r2SCAN predicts that AuBaH (R-3m) has a ΔEf of -0.65 eV per atom.
Measurements on TlSe (tetragonal, I4/mcm) find a density of 8.2 g/cm³. PBEsol gives thallium monoselenide (TlSe) (Fm-3m) a theoretical density of 8.98 g/cm3 and a N(EF) of 0.51 per eV per atom.
HSE06 gives phosgenite-type lead carbonate bromide a theoretical band gap of 3.72 eV.
HSE06 gives Lu2AgBiTe2 (P-3m1) a theoretical band gap of 0.43 eV.
r2SCAN predicts that InHg₂Li₂ (P4/mbm) has a hyperbolic bandwidth of 0.00 eV, a CIE 1976 a,b chroma of 5, a CIELAB lightness of 89, an a* (redness/greenness) of 4, a CIELAB yellow-blue coordinate b* of 3 and a lowest plasma energy ħω_p over all polarisations of 6.50 eV.
r2SCAN predicts that Zn₂KF₅ (Cmmm) has a magnetization M of 0.00 Bohr magnetons per atom.
r²SCAN+rVV10 gives BiPtLi (F-43m) a ΔEf of -0.43 eV per atom.
a calculation of effective masses (r²SCAN on HSE06's structure, without spin-orbit coupling) gives CuKO (I4/mmm) an average effective mass of holes with the r²SCAN functional of 8.50 m0, a m*_DOS,e of 0.84 m0, a lightest principal electron mass of 0.46 m0, a m*e along the heaviest axis of 3.85 m0, a splitting between the lowest and next conduction bands at the conduction band minimum of 0.89 eV and a hole density-of-states effective mass of 8.43 m0.
When BiSe (nevskite, P-3m1) is measured, the density is 8.31 g/cm³ (from X-ray cell). r²SCAN+rVV10 gives bismuth monoselenide (BiSe) (P4/nmm) a theoretical density of 8.42 g/cm3, a cohesive energy of the solid of 2.78 eV per atom and a N(EF) of 0.70 per eV per atom.
r²SCAN+rVV10 predicts that Pb₃O₂Br₂ (Pnma) has a mean effective mass m* of the heavier charge carrier of 3.44 m0.
r2SCAN predicts that WCa₂O₅ (P2₁/c) has a theoretical density of 5.76 g/cm3, a decomposition energy (negative if stable) of 36 meV per atom and a cohesive energy of the solid of 6.25 eV per atom.
Boltzmann equation in PET-OMAD (on a structure that the potential relaxed and DFT didn't) gives tolovkite (IrSbS) (P2₁3) (temperature: 300) a phonon mean-free-path at a normalised accumulated thermal conductivity of 0.5 at room temperature (Peierls–Boltzmann equation, ML interatomic potential) of 162.5 nm.
r²SCAN+rVV10 predicts that RbAgTe (I41md) has a theoretical density of 5.39 g/cm3, a decomposition energy (negative if stable) of 34 meV per atom and a cohesive energy of the solid of 2.88 eV per atom.
r2SCAN predicts that CaBa₃F₈ (Pm-3m) has an atomic volume of 18.1 Å3/atom.
GW (G₀W₀@r²SCAN) predicts that RhBO₃ (C2/c) has a theoretical band gap of 2.53 eV.
PBEsol with the coupling to phonons predicts that Th₂Ac (I4/mmm) has a Sommerfeld coefficient of 24.94 mJ/(mol K²).